Simulation summary

We ran r2SCAN shifted to the HSE06 gap on yttrium sulfate (C2/c, monoclinic) and found that its optical absorption edge at 1 μm⁻¹ (direct transitions only) is 7.42 eV, its theoretical absorption threshold measured from the band-gap energy is 0.04 eV, its optical absorption edge at 10 μm⁻¹ (direct transitions only) is 7.74 eV, its direct contribution to the absorption coefficient at 589 nm is 0.00 per μm and its η_max of an ideal 0.5 μm thick solar cell (direct transitions only) is 0.0 %. We ran r2SCAN+U shifted to the HSE06 gap on Mg5CoO6 (C2/m) and found that its optical absorption edge at 1 μm⁻¹ (direct transitions only) is 4.93 eV, its theoretical absorption threshold measured from the band-gap energy is 0.38 eV, its optical absorption edge at 10 μm⁻¹ (direct transitions only) is 6.65 eV, its direct contribution to the absorption coefficient at 589 nm is 0.00 per μm and its η_max of an ideal 0.5 μm thick solar cell (direct transitions only) is 0.0 %. We ran r2SCAN+rVV10 shifted to the HSE06 gap on C₁₃H₁₃F₃N₂O₂ (P-1, triclinic) and found that its optical absorption edge at 1 μm⁻¹ (direct transitions only) is 4.12 eV, its theoretical absorption threshold measured from the band-gap energy is 0.02 eV, its optical absorption edge at 10 μm⁻¹ (direct transitions only) is 4.12 eV, its direct contribution to the absorption coefficient at 589 nm is 0.00 per μm and its η_max of an ideal 0.5 μm thick solar cell (direct transitions only) is 0.0 %. We ran r2SCAN+rVV10 shifted to the HSE06 gap on beta-lithium aluminum hydride and found that its optical absorption edge at 1 μm⁻¹ (direct transitions only) is 5.48 eV, its theoretical absorption threshold measured from the band-gap energy is 0.45 eV, its optical absorption edge at 10 μm⁻¹ (direct transitions only) is 5.77 eV, its direct contribution to the absorption coefficient at 589 nm is 0.00 per μm and its η_max of an ideal 0.5 μm thick solar cell (direct transitions only) is 0.0 %. We ran r2SCAN+rVV10 shifted to the HSE06 gap on RbCsHBr₃ (Cmcm, orthorhombic) and found that its optical absorption edge at 1 μm⁻¹ (direct transitions only) is 5.21 eV, its theoretical absorption threshold measured from the band-gap energy is 0.09 eV, its optical absorption edge at 10 μm⁻¹ (direct transitions only) is 6.20 eV, its direct contribution to the absorption coefficient at 589 nm is 0.00 per μm and its η_max of an ideal 0.5 μm thick solar cell (direct transitions only) is 0.0 %. We ran r2SCAN shifted to the HSE06 gap on Na₄H₃Cl (R-3m, rhombohedral) and found that its optical absorption edge at 1 μm⁻¹ (direct transitions only) is 5.09 eV, its theoretical absorption threshold measured from the band-gap energy is 0.17 eV, its optical absorption edge at 10 μm⁻¹ (direct transitions only) is 5.60 eV, its direct contribution to the absorption coefficient at 589 nm is 0.00 per μm and its η_max of an ideal 0.5 μm thick solar cell (direct transitions only) is 0.0 %. When CLYB (R-3m, rhombohedral) is calculated with r2SCAN+rVV10 shifted to the HSE06 gap, the optical absorption edge at 1 μm⁻¹ (direct transitions only) is 5.50 eV, the theoretical absorption threshold measured from the band-gap energy is 0.21 eV, the optical absorption edge at 10 μm⁻¹ (direct transitions only) is 5.64 eV, the direct contribution to the absorption coefficient at 589 nm is 0.00 per μm and the η_max of an ideal 0.5 μm thick solar cell (direct transitions only) is 0.0 %. When Sn₂Ca₃O₇ (Cmcm, orthorhombic) is calculated with r2SCAN shifted to the HSE06 gap, the optical absorption edge at 1 μm⁻¹ (direct transitions only) is 4.60 eV, the theoretical absorption threshold measured from the band-gap energy is 0.37 eV, the optical absorption edge at 10 μm⁻¹ (direct transitions only) is 5.33 eV, the direct contribution to the absorption coefficient at 589 nm is 0.00 per μm and the η_max of an ideal 0.5 μm thick solar cell (direct transitions only) is 0.0 %.